binary-encounter-Bethe (BEB) theory on G0W0 levels//ωB97X-D3(BJ) gives gaseous Zn(allyl)2 (name: bis(allyl)zinc) (remark: not checked against measurements) an electron-impact TICS at 70 eV of 19.5 Å², an electron-impact TICS at 100 eV of 19.0 Å², an electron-impact TICS at 200 eV of 15.4 Å², an electron-impact TICS at 500 eV of 9.37 Å² and an electron-impact TICS at 1000 eV of 5.82 Å².
binary-encounter-Bethe (BEB) theory on G0W0 levels//ωB97X-D3(BJ) predicts that gaseous ReO2Cl2 (name: dichlorodioxorhenium) (remark: not checked against measurements) has an electron-impact TICS at 70 eV of 13.7 Å², an electron-impact TICS at 100 eV of 13.6 Å², an electron-impact TICS at 200 eV of 11.1 Å², an electron-impact TICS at 500 eV of 6.69 Å² and an electron-impact TICS at 1000 eV of 4.10 Å².
binary-encounter-Bethe (BEB) theory on G0W0 levels//ωB97X-D3(BJ) gives gaseous MoClBr3 (name: tribromochloromolybdenum) (remark: not checked against measurements) an electron-impact TICS at 70 eV of 21.0 Å², an electron-impact TICS at 100 eV of 19.8 Å², an electron-impact TICS at 200 eV of 15.0 Å², an electron-impact TICS at 500 eV of 8.52 Å² and an electron-impact TICS at 1000 eV of 5.09 Å².
binary-encounter-Bethe (BEB) theory on G0W0 levels//ωB97X-D3(BJ) predicts that gaseous MgCp(OSiMe3) (name: (cyclopentadienyl)(trimethylsiloxo)magnesium) (remark: not checked against measurements) has an electron-impact TICS at 70 eV of 29.3 Å², an electron-impact TICS at 100 eV of 28.2 Å², an electron-impact TICS at 200 eV of 22.0 Å², an electron-impact TICS at 500 eV of 12.8 Å² and an electron-impact TICS at 1000 eV of 7.69 Å².
binary-encounter-Bethe (BEB) theory on G0W0 levels//ωB97X-D3(BJ) gives gaseous Hf(NHMe)4 (name: tetrakis(methylamido)hafnium) (remark: not checked against measurements) an electron-impact TICS at 70 eV of 29.0 Å², an electron-impact TICS at 100 eV of 28.1 Å², an electron-impact TICS at 200 eV of 22.2 Å², an electron-impact TICS at 500 eV of 13.0 Å² and an electron-impact TICS at 1000 eV of 7.86 Å².
binary-encounter-Bethe (BEB) theory on G0W0 levels//ωB97X-D3(BJ) gives gaseous InCl2(AsH3) (name: (arsine)dichloroindium) (remark: not checked against measurements) an electron-impact TICS at 70 eV of 16.9 Å², an electron-impact TICS at 100 eV of 16.0 Å², an electron-impact TICS at 200 eV of 12.4 Å², an electron-impact TICS at 500 eV of 7.20 Å² and an electron-impact TICS at 1000 eV of 4.36 Å².
binary-encounter-Bethe (BEB) theory on G0W0 levels//ωB97X-D3(BJ) gives gaseous OsO (name: osmium monoxide) (remark: not checked against measurements; a ground state's spin is unsure; spin-contaminated; lacks the spin-orbit correction) an electron-impact TICS at 70 eV of 8.25 Å², an electron-impact TICS at 100 eV of 8.00 Å², an electron-impact TICS at 200 eV of 6.43 Å², an electron-impact TICS at 500 eV of 3.85 Å² and an electron-impact TICS at 1000 eV of 2.35 Å².
binary-encounter-Bethe (BEB) theory on G0W0 levels//ωB97X-D3(BJ) predicts that gaseous Hf(CF3)(NMe2)3 (name: tris(dimethylamido)(trifluoromethyl)hafnium) (remark: not checked against measurements) has an electron-impact TICS at 70 eV of 34.8 Å², an electron-impact TICS at 100 eV of 34.5 Å², an electron-impact TICS at 200 eV of 28.3 Å², an electron-impact TICS at 500 eV of 17.0 Å² and an electron-impact TICS at 1000 eV of 10.4 Å².
binary-encounter-Bethe (BEB) theory on Hartree-Fock orbitals with an ωB97M-V threshold predicts that gaseous Co(O2CH) (name: (formato)cobalt) (remark: not checked against measurements) has an electron-impact TICS at 70 eV of 7.84 Å², an electron-impact TICS at 100 eV of 8.21 Å², an electron-impact TICS at 200 eV of 7.45 Å², an electron-impact TICS at 500 eV of 4.98 Å² and an electron-impact TICS at 1000 eV of 3.20 Å².
binary-encounter-Bethe (BEB) theory on G0W0 levels//ωB97X-D3(BJ) gives gaseous Zr(NHMe)(OMe)3 (name: trimethoxo(methylamido)zirconium) (remark: not checked against measurements) an electron-impact TICS at 70 eV of 25.6 Å², an electron-impact TICS at 100 eV of 25.3 Å², an electron-impact TICS at 200 eV of 20.5 Å², an electron-impact TICS at 500 eV of 12.3 Å² and an electron-impact TICS at 1000 eV of 7.48 Å².
binary-encounter-Bethe (BEB) theory on G0W0 levels//ωB97X-D3(BJ) gives gaseous GeMe(OMe)2 (name: dimethoxo(methyl)germanium) (remark: not checked against measurements) an electron-impact TICS at 70 eV of 16.4 Å², an electron-impact TICS at 100 eV of 16.1 Å², an electron-impact TICS at 200 eV of 12.9 Å², an electron-impact TICS at 500 eV of 7.60 Å² and an electron-impact TICS at 1000 eV of 4.62 Å².
binary-encounter-Bethe (BEB) theory on Hartree-Fock orbitals with an ωB97M-V threshold gives gaseous MgH(OEt) (name: ethoxohydridomagnesium) (remark: not checked against measurements) an electron-impact TICS at 70 eV of 10.2 Å², an electron-impact TICS at 100 eV of 9.92 Å², an electron-impact TICS at 200 eV of 7.84 Å², an electron-impact TICS at 500 eV of 4.58 Å² and an electron-impact TICS at 1000 eV of 2.77 Å².
binary-encounter-Bethe (BEB) theory on Hartree-Fock orbitals with an ωB97M-V threshold gives gaseous Ru(PF3)5 (name: pentakis(trifluorophosphine)ruthenium) (remark: not checked against measurements) an electron-impact TICS at 70 eV of 25.8 Å², an electron-impact TICS at 100 eV of 27.9 Å², an electron-impact TICS at 200 eV of 25.7 Å², an electron-impact TICS at 500 eV of 17.0 Å² and an electron-impact TICS at 1000 eV of 10.9 Å².
binary-encounter-Bethe (BEB) theory on G0W0 levels//ωB97X-D3(BJ) predicts that gaseous TaOF (name: fluorooxotantalum) (remark: not checked against measurements; spin-contaminated) has an electron-impact TICS at 70 eV of 7.69 Å², an electron-impact TICS at 100 eV of 7.65 Å², an electron-impact TICS at 200 eV of 6.38 Å², an electron-impact TICS at 500 eV of 3.94 Å² and an electron-impact TICS at 1000 eV of 2.44 Å².
binary-encounter-Bethe (BEB) theory on G0W0 levels//ωB97X-D3(BJ) predicts that gaseous RhH(CO)3 (name: tricarbonylhydridorhodium) (remark: not checked against measurements) has an electron-impact TICS at 70 eV of 15.4 Å², an electron-impact TICS at 100 eV of 15.5 Å², an electron-impact TICS at 200 eV of 13.1 Å², an electron-impact TICS at 500 eV of 8.07 Å² and an electron-impact TICS at 1000 eV of 5.00 Å².
binary-encounter-Bethe (BEB) theory on G0W0 levels//ωB97X-D3(BJ) predicts that gaseous ZnMe(OiPr) (name: isopropoxo(methyl)zinc) (remark: not checked against measurements) has an electron-impact TICS at 70 eV of 16.4 Å², an electron-impact TICS at 100 eV of 16.3 Å², an electron-impact TICS at 200 eV of 13.7 Å², an electron-impact TICS at 500 eV of 8.52 Å² and an electron-impact TICS at 1000 eV of 5.34 Å².
binary-encounter-Bethe (BEB) theory on G0W0 levels//ωB97X-D3(BJ) predicts that gaseous Si(vinyl)Cl (name: chloro(vinyl)silicon) (remark: not checked against measurements) has an electron-impact TICS at 70 eV of 12.2 Å², an electron-impact TICS at 100 eV of 11.6 Å², an electron-impact TICS at 200 eV of 8.77 Å², an electron-impact TICS at 500 eV of 4.96 Å² and an electron-impact TICS at 1000 eV of 2.96 Å².
binary-encounter-Bethe (BEB) theory on G0W0 levels//ωB97X-D3(BJ) gives gaseous WI6 (name: tungsten hexaiodide) (remark: not checked against measurements) an electron-impact TICS at 70 eV of 40.2 Å², an electron-impact TICS at 100 eV of 36.4 Å², an electron-impact TICS at 200 eV of 26.1 Å², an electron-impact TICS at 500 eV of 14.2 Å² and an electron-impact TICS at 1000 eV of 8.35 Å².
binary-encounter-Bethe (BEB) theory on G0W0 levels//ωB97X-D3(BJ) gives gaseous CH3CO (name: acetyl radical) (remark: not checked against measurements) an electron-impact TICS at 70 eV of 6.12 Å², an electron-impact TICS at 100 eV of 6.14 Å², an electron-impact TICS at 200 eV of 5.07 Å², an electron-impact TICS at 500 eV of 3.07 Å² and an electron-impact TICS at 1000 eV of 1.89 Å².
binary-encounter-Bethe (BEB) theory on G0W0 levels//ωB97X-D3(BJ) gives gaseous PH(iPr) (name: hydrido(isopropyl)phosphorus) (remark: not checked against measurements) an electron-impact TICS at 70 eV of 13.1 Å², an electron-impact TICS at 100 eV of 12.5 Å², an electron-impact TICS at 200 eV of 9.59 Å², an electron-impact TICS at 500 eV of 5.47 Å² and an electron-impact TICS at 1000 eV of 3.28 Å².
binary-encounter-Bethe (BEB) theory on G0W0 levels//ωB97X-D3(BJ) predicts that gaseous Pd(OAc) (name: (acetato)palladium) (remark: not checked against measurements) has an electron-impact TICS at 70 eV of 14.9 Å², an electron-impact TICS at 100 eV of 14.9 Å², an electron-impact TICS at 200 eV of 12.5 Å², an electron-impact TICS at 500 eV of 7.69 Å² and an electron-impact TICS at 1000 eV of 4.75 Å².
binary-encounter-Bethe (BEB) theory on G0W0 levels//ωB97X-D3(BJ) predicts that gaseous Sc(NH2)(OEt)2 (name: amidodiethoxoscandium) (remark: not checked against measurements) has an electron-impact TICS at 70 eV of 22.5 Å², an electron-impact TICS at 100 eV of 22.2 Å², an electron-impact TICS at 200 eV of 17.9 Å², an electron-impact TICS at 500 eV of 10.7 Å² and an electron-impact TICS at 1000 eV of 6.51 Å².
binary-encounter-Bethe (BEB) theory on G0W0 levels//ωB97X-D3(BJ) gives gaseous AlH(NMe2)2 (name: bis(dimethylamido)hydridoaluminium) (remark: not checked against measurements) an electron-impact TICS at 70 eV of 20.7 Å², an electron-impact TICS at 100 eV of 20.0 Å², an electron-impact TICS at 200 eV of 15.6 Å², an electron-impact TICS at 500 eV of 9.05 Å² and an electron-impact TICS at 1000 eV of 5.45 Å².
binary-encounter-Bethe (BEB) theory on Hartree-Fock orbitals with an ωB97M-V threshold predicts that gaseous ZrH(vinyl)3 (name: hydridotrivinylzirconium) (remark: not checked against measurements) has an electron-impact TICS at 70 eV of 19.6 Å², an electron-impact TICS at 100 eV of 18.9 Å², an electron-impact TICS at 200 eV of 14.7 Å², an electron-impact TICS at 500 eV of 8.56 Å² and an electron-impact TICS at 1000 eV of 5.17 Å².